Within r²SCAN, AgBiZnO4 (Imma) is found to have an interband ε2 (3 eV) of 1.2 and an interband ε2 (5 eV) of 2.2.